DFT results

wurtzite AlN (P63mc), Si on N's site, charge 0, spin 1/2, about C1 symmetry, nucleus: Al with 4 N at 1.87 to 1.90 Å, 4.84 Å from the atom with the most spin, mean of 2 alike by HSE06 (remark: the sign means little, as η is near 1) → quadrupole coupling eQVzz/h of ²⁷Al 2.16 MHz, field-gradient asymmetry η 0.99
tetragonal (P42/nmc) ZrO2 with La on 6.25% of the cation sites, Ga on 6.25% of the cation sites and compensating vacancies on 3.12% of the O sites, stress-free, one quasi-random Zr28La2Ga2O62 cell by LDA (remark: not checked against measurements; the tetragonal cell is distorted, and is tetragonal only on average) → mean optical permittivity 5.38
wurtzite ZnO (P63mc), N on O's site next to a vacancy of O, charge +1, atom: N with 4 Zn at 1.86 to 1.93 Å, part of the defect by r²SCAN → Bader charge of N (ground state) -1.46 e
one Co atom on free-standing monolayer 1T-PtSe2 with two Se vacancies, one in each face and as close as they can be, at the transition state for passing through by r2SCAN+rVV10 → deformation energy of the sheet 0.72 eV
cleavage of iodine from surface-bound SiF₃I, with SiF₃ and I both staying adsorbed, on tetragonal MoSi₂(112) terminated by silicon by RPBE//rev-vdW-DF2 → energy of the transition state relative to the gas-phase reactant 0.62 eV
α-cristobalite SiO₂(101) with 4.9 Q³ silanols/nm², Cl atom (in Cl3Hf; bonded to Hf; accepting an H bond from O; one of 3 alike) of the adsorbed product of the step O-H* + HfCl4 → O-HfCl3* + HCl, areal coverage of 0.61 per square nanometer by r2SCAN ΔSCF on r2SCAN+rVV10 geometries (remark: its lab check passed, but had no case like this; the product may have lower forms) → core-level Cl 2p3/2 binding energy (from the vacuum level of the adsorbate-free surface, calibrated to one measured line) 204.85 eV
the gas-phase reaction [AlH2I]2 → 2 AlH2I by CCSD(T)//PBE0-D3(BJ) (remark: not checked against measurements) → dissociation enthalpy at 298 K 124.3 kJ/mol
sublimation Cd2(S2CNEt2)4(s) → Cd2(S2CNEt2)4(g), molecular crystal, sp. gr. P21/c, Z(primitive) = 2 by rev-vdW-DF2 (remark: this method missed its lab check on differences between like compounds) → change in zero-point energy on sublimation -5.5 kJ/mol
BN adsorbed on Si-terminated TaSi2(10-12) by r2SCAN+rVV10//rev-vdW-DF2 (remark: the same calculation in rev-vdW-DF2 missed its lab check) → formation energy (against BH3(g), NH3(g) and H2(g)) -1.27 eV
CH₂SH⁻ formation by electron impact on gas-phase HSCH₂CH₂SH (ion-pair channel, with CH₂SH⁺ as co-product), parent molecule: 1,2-ethanedithiol by CCSD(T)//ωB97X-D3(BJ) (remark: not checked against measurements) → thermochemical threshold energy at 0 K 10.26 eV
oxygen interstitial near the heterointerface of an amorphous Al₂O₃ film on amorphous InGaZn₄O₇, within amorphous InGaZn₄O₇, 2.5 Å off interface 2, attached to 3 In in charge state q = 0, to 3 In in charge state q = -2 by HISS (remark: one site in one model; includes a wider rearrangement of the stack; the defect moves or rebonds away from this site; not converged with the cell's size; the same calculation in HSE06 missed its lab check) → effective correlation energy U (charge -1) -1.00 eV
electron-attachment-induced cleavage of vapor-phase SiHClBr₂ into neutral SiHBr₂ and the atomic chlorine anion by B2GP-PLYP-D3(BJ)//ωB97X-D3(BJ) (remark: not checked against measurements) → thermochemical threshold energy at 0 K 1.03 eV
Al (No. 225), boron atoms inserted at random interstitial positions, 2.9 defects per 100 lattice sites, static lattice, directionally averaged by r2SCAN + Kubo-Greenwood on PBEsol geometries (remark: not checked against measurements) → residual resistivity 8.0 μΩ cm, residual resistivity per defect concentration 2.8 μΩ cm per % of sites
Cu(111) (clean surface), reaction HfCl4 → HfCl3* + Cl* at a full inhibitor layer of benzotriazole (bound by benzotriazole → C6H4N3* + ½ H2; 4.7 per nm²), less one molecule per cell,, supercell area 1.48 nm², p_gas = 10 Pa by transition-state theory on r2SCAN+rVV10 (remark: not checked against measurements; the inhibitors move aside, over an unknown barrier; with estimated vibrations) → Arrhenius activation energy of the reaction from the adsorbed state (250 °C) 1.21 eV, log10 of the prefactor of the reaction from the adsorbed state in s⁻¹ (250 °C) 13.1, log10 of the rate constant of the reaction from the adsorbed state in s⁻¹ (250 °C) 1.4, log10 of the reverse rate constant in s⁻¹ (250 °C) 12.5, log10 of the forward rate per site in s⁻¹, ignoring the reverse reaction (250 °C) 1.4
Ti(CH₃)Cl* → TiCl* + CH₃* on Si-terminated C54-TiSi₂(111) by RPBE//rev-vdW-DF2 (remark: the top lies below the separated reactants or products) → activation barrier from the adsorbed reactant -0.03 eV
reaction Ru(Me-amd)(CO)2* → Ru(CO)2* + Me-amd* on Ru(10-15), Me-amd: N,N'-dimethylacetamidinate by RPBE//rev-vdW-DF2 (remark: this method puts whole depositions too far uphill) → reaction energy (each species adsorbed separately) -0.59 eV
gas-phase dissociation SiH2(NEtMe) → SiH(NEtMe) + H by PBE0-D3(BJ)//ωB97X-D3(BJ) (remark: not checked against measurements) → bond dissociation energy at 0 K 2.22 eV
Si₀.₅Ge₀.₅(100)-(2×1) surface, each dimer atom capped by one F, etch step F2(g) → F (on a further Ge) + F (on a further Si), with the surface's Ge-Si parted (the first reaction of F2 near the Si-Ge back bond of (*Ge)SiF3; once the site has reacted with 2 F2), at a site where one Ge atom starts bonded to Si at 2.36, Ge at 2.43, Ge at 2.44, Ge at 2.45 Å, 1.22 nm² cell by transition-state theory on HSE06-D3(BJ)//r2SCAN+rVV10 (remark: r2SCAN+rVV10 missed its lab check on barriers; another bond may react more easily; one random arrangement of the alloy; the saddle may be that of another motion) → log10 of the rate of crossing the barrier in s⁻¹ (from the gas at 1 Torr, per free site, 25 °C) 1.5, log10 of the rate of crossing the barrier in s⁻¹ (from the gas at 1 Torr, per free site, 250 °C) 2.3, log10 of the rate of crossing the barrier in s⁻¹ (from the gas at 1 Torr, per free site, 600 °C) 2.9
gas-phase PtCl₂(CO)₂ + HI → PtHCl₂I(CO)₂ oxidative addition transition state, S = 0 pathway by ωB97X-D3(BJ) → I-H distance (breaking bond) 1.84 Å, I-H Mayer bond order (breaking bond) 0.60, Pt-I distance (forming bond) 2.72 Å, Pt-I Mayer bond order (forming bond) 0.51, Pt-H distance (forming bond) 1.72 Å, Pt-H Mayer bond order (forming bond) 0.37
the second transition state in the aqueous cleavage of the Ga-P bond of Ga(OH)2(H2O)-PH2 (a cluster model of GaP) by acid hydrolysis with H3O⁺, 6 further explicit waters, etchant at 1 mol/L, hydrolysis; at this point: Ga-P breaks by ωB97M-V/SMD//B3LYP-D4 → Ga-P Wiberg bond order (bond to the leaving group) 0.27, intrinsic atomic orbital charge on the central Ga 1.30 e, intrinsic atomic orbital charge on the leaving P 0.14 e
W(110) (clean surface), reaction Mo(PhEt)2 → C16H19Mo* + H* (by C-H scission; Mo(PhEt)2 = bis(ethylbenzene)molybdenum) at a full inhibitor layer of butanal (bound by butanal → C4H7O* + ½ H2; 4.0 per nm²), less one molecule per cell,, supercell area 1.48 nm², p_gas = 10 Pa by transition-state theory on r2SCAN+rVV10 (remark: not checked against measurements; assumes that the H is carried off; with estimated vibrations) → log10 of the net rate per site in s⁻¹, ignoring competing reactions (150 °C) 4.1, log10 of the net rate per site in s⁻¹, ignoring competing reactions (250 °C) 3.3, log10 of the net rate per site in s⁻¹, ignoring competing reactions (350 °C) 2.4
baddeleyite-type HfO₂, lithium at an interstitial site, q = +1 by r²SCAN → Bader charge of O (one atom 1.8 Å from the defect's centre) -1.34 e, Bader charge of O (one atom 1.9 Å from the defect's centre) -1.35 e, Bader charge of O (one atom 2.1 Å from the defect's centre, the lower in value of 2 sorts there) -1.39 e, Bader charge of O (one atom 2.1 Å from the defect's centre, the higher in value of 2 sorts there) -1.33 e, Bader charge of O (one atom 2.2 Å from the defect's centre) -1.33 e, Bader charge of Hf (one atom 2.4 Å from the defect's centre) 2.60 e
amorphous In-Ga oxide (In:Ga = 1:2), O atom (bonded to 2 In and 1 Ga; to 2 In and 2 Ga without the defect; 3.71 Å from the defect) at an O vacancy holding one H (charge -1; as H on metal; the missing O was bonded to 2 In and 1 Ga; nearest metals Ga at 1.5 Å, In at 2.0 Å, In at 2.4 Å, Ga at 3.0 Å and Ga at 3.4 Å) by r²SCAN (remark: such values missed their lab check; a learned potential made the glass; metals trap two of the electrons, and in HSE06 such forms are almost never as stable as charge +1) → quadrupole coupling C_Q of ¹⁷O 4.58 MHz, field-gradient asymmetry η 0.65
the gas-phase dissociative ionization e⁻ + MoO(OH) → Mo(OH) + O⁺ + 2 e⁻ by PBE0-D3(BJ)//ωB97X-D3(BJ) (remark: not checked against measurements) → thermochemical threshold energy at 0 K 20.22 eV
R3m-structured InGaZnO₄ with 7.7×10²⁰ Hf atoms per cubic centimeter in place of 6.25% of its Ga atoms, crystal with separate Ga and Zn layers, neutral dopants in a periodic supercell, undoped r2SCAN lattice parameters, without SOC by LAK on r2SCAN geometries (remark: not checked against measurements) → band velocity relative to the undoped band's (corrected for the array's band folding, at the Fermi surface) 0.98, spectral weight kept by the unfolded band (at the Fermi surface) 99 %, share of the band on Hf (at the Fermi surface) 0.6 %, share of the band on the replaced atom before doping (at the Fermi surface) 1.0 %
the aqueous cleavage of the Ga-P bond of Ga(OH)2(H2O)-PH2 (a cluster model of GaP) by acid hydrolysis with H3O⁺, 6 further explicit waters, etchant at 1 mol/L, hydrolysis by ωB97M-V/C-PCM//B3LYP-D4 (remark: this method missed its lab check; includes the metal's uptake of water; the metal may hold too few waters) → Gibbs energy of the reactant complex relative to the separated reactants (25 °C) -42.9 kJ/mol, Gibbs energy of the first transition state relative to the separated reactants (2 H transfers, 25 °C) 31.2 kJ/mol, Gibbs energy of the intermediate relative to the separated reactants (with the bond whole and no new group other than water on the metal, 25 °C) -20.5 kJ/mol, Gibbs energy of the product complex relative to the separated reactants (25 °C) -33.0 kJ/mol
amorphous WO3 with 4.1 OH per nm² (a model of tungsten's native oxide), reaction [C2H5O]* + MoO2Cl2 → Cl* + [C2H5O]MoO2Cl at a full inhibitor layer of ethanol (bound by EtOH + OH* → C2H5O* + H2O; 3.4 per nm²), 1.46 nm² cell, gas at 10 Pa by transition-state theory on optB88-vdW//r2SCAN+rVV10 (remark: not checked against measurements; from a constrained structure, not a true saddle; one patch of a glass that a learned potential made; the products lie above the transition state; with estimated vibrations) → log10 of the net rate per site in s⁻¹, ignoring competing reactions (250 °C) -11.1, log10 of the net rate per site in s⁻¹, ignoring competing reactions (400 °C) -8.6, log10 of the net rate per site in s⁻¹, ignoring competing reactions (550 °C) -7.0
ScSi (130) (No. 63), outer planes as cut: Sc/Si/Si/Sc at depths of 0.0/0.4/1.7/2.1 Å, axes: 4.0 × 9.9 × 3.7 Å by RPBE//rev-vdW-DF2 (remark: not checked against measurements) → work function 3.1 eV
reaction Pt(MeCp)* + H* → Pt* + MeCpH* on Si-terminated PtSi(011) (axes b < a < c), MeCpH: 1-methylcyclopentadiene by optB88-vdW//rev-vdW-DF2 (remark: this method puts whole depositions too far uphill) → reaction energy (each species adsorbed separately) 0.14 eV
parallel-stacked bilayer GaS in the AbbA BccB configuration, registry given bottom first, anions in caps, symmetric dual-gate FET doping, electronic T = 300 K, frozen ions, top-minus-bottom vacuum offset with both sides extrapolated to the slab center (halfway between the outermost atoms) by rev-vdW-DF2 (remark: the same calculation in r2SCAN+rVV10 missed its lab check) → electrostatic potential step with 3×10¹³ holes per cm² -10.4 mV, electrostatic potential step with 1×10¹³ holes per cm² -13.9 mV, electrostatic potential step with 0.3×10¹³ holes per cm² -15.6 mV, electrostatic potential step with no carriers -16.5 mV, electrostatic potential step with 0.3×10¹³ electrons per cm² -13.1 mV, electrostatic potential step with 1×10¹³ electrons per cm² -7.2 mV
gas-phase dissociation AlMe2(OH2)⁺ → AlMe2⁺ + H2O by ωB97M-V//ωB97X-D3(BJ) (remark: not checked against measurements) → dissociation energy at 0 K 1.70 eV
Ti replacing Al in the TiN(001) / a-Al₂O₃ / TiN(001) stack with 5.2 O atoms per nm² in excess, 2.2 Å from the outermost electrode layer at interface 1, site with 1 N + 5 O nearest neighbours, areal density 8.6×10¹³ cm⁻² by LAK (remark: one site in one model; not checked against measurements) → formation energy at the electrode's Fermi level (against hcp Ti and fcc Al) -0.75 eV